Compound	Symmetry	Functional	Result
Ag2CuSn	No. 123	hybrid DFT (HSE06)	volume 17.8 Å³ per atom
K2PtS2	No. 36	DFT (r2SCAN)	lattice constant a 3.625 Å; lattice constant b 11.57 Å; lattice constant c 11.87 Å; density 4.503 g/cm³; mean distance to the nearest neighbour 2.701 Å; mean distance from Pt to its 4 nearest neighbours 2.374 Å